Q: What does rev-vdW-DF2 give for trigonal In4Al2As3Sb3 (space group P3m1)?
A: The V/N is 30.9 Å³/atom.

Task: estimate the DFT (PBEsol) result for cubic ScAuGe (space group F-43m) (ε = +1.6% along [111], all other strain components zero).
Answer: strain-induced change in total energy 2.765 meV/atom and stress along the uniaxial loading direction (positive for tension) 2.900 GPa